Computed values

Formula, Space group, System, Method, Remark, Result
HfZrO4, Pc, "vacancy of Hf, polar orthorhombic phase, Hf and Zr in alternate (001) planes, charge -2", r²SCAN, such values missed their lab check, initial-state O 1s binding-energy shift from the perfect crystal (mean over 2 atoms 3.6 Å from the defect's centre) -0.36 eV
reaction Cu(acac)2* → Cu(acac)* + acac* on Al-terminated θ-CuAl2(001), -, acac: acetylacetonate, harmonic transition-state theory on r2SCAN+rVV10//rev-vdW-DF2, the same calculation in rev-vdW-DF2 missed its lab check on barriers; a bond is so stretched that an adsorbate may be little more than its pieces; the saddle has no imaginary mode on a rigid slab; the surface itself rearranges; it probably has a faster way to split, log10 of the forward rate constant in s⁻¹ (200 °C) 9.0; log10 of the forward rate constant in s⁻¹ (300 °C) 9.6; log10 of the forward rate constant in s⁻¹ (400 °C) 10.0
intact O₂ molecule in the interstitial space of amorphous In–Ga–Zn oxide (In/Ga/Zn = 2/1/2), -, "site: beside a void, form at q = 0: triplet O₂, metal bonds: none on either O", HSE06 (relaxed in HSE06), "a learned potential made the glass; not checked against measurements, and a related check on crystals missed; one site in one model", transition level below conduction band (0/-2) 0.07 eV; transition level below conduction band (0/-1) 0.29 eV; transition level below conduction band (-1/-2) -0.15 eV
(101) face of low cristobalite (SiO₂) bearing 4.9 Cl atoms per nm², -, "etch step (*O)3SiCl + HF(g) → (*O)3SiF + HCl(g) (HF replacing Cl), A_cell = 1.63 nm²", transition-state theory on HSE06-D3(BJ)//r2SCAN+rVV10, r2SCAN+rVV10 missed its lab check on barriers, "log10 of the rate of crossing the barrier in s⁻¹ (from the gas at 1 Torr, per free site, 25 °C) -17.5; log10 of the rate of crossing the barrier in s⁻¹ (from the gas at 1 Torr, per free site, 250 °C) -8.9; log10 of the rate of crossing the barrier in s⁻¹ (from the gas at 1 Torr, per free site, 600 °C) -4.3; log10 of the rate constant of crossing the barrier in s⁻¹ (from the adsorbed state, 25 °C) -11.0"
reactant-side complex on the gas-phase pathway from WCl₅ + SiH(OSiH₃)₃ to W(Si(OSiH₃)₃)Cl₄ + HCl, -, doublet; second reactant: a molecular model of a hydride; surface modeled: silica, ωB97M-V//ωB97X-D3(BJ), not checked against measurements; strong spin-orbit coupling is left out, enthalpy at 298 K relative to the separated reactants -56.0 kJ/mol
gas-phase ion-pair formation e⁻ + Sn(NHMe)4 → Sn(NHMe)3⁻ + NHMe⁺ (rearranged) + e⁻, -, -, ωB97M-V//ωB97X-D3(BJ), not checked against measurements, thermochemical threshold energy at 0 K 6.63 eV
reaction Rh(C2H4)2(Cp)* → Rh(C2H4)(Cp)* + C2H4* on Rh(111) precovered with 1.3 (Cp) per nm², -, slab cell with a surface area of 1.57 nm², r2SCAN+rVV10//rev-vdW-DF2, the same calculation in rev-vdW-DF2 missed its lab check on clean surfaces' barriers; any barrier to entering the layer is left out; the slab's lower magnetic state isn't used, energy of the transition state relative to the gas-phase reactant -0.25 eV
the reaction CH2C(O)O* → CHC(O)O* + H* on Ir(111), -, -, rev-vdW-DF2, not checked against measurements, reaction energy (each species adsorbed separately) 0.13 eV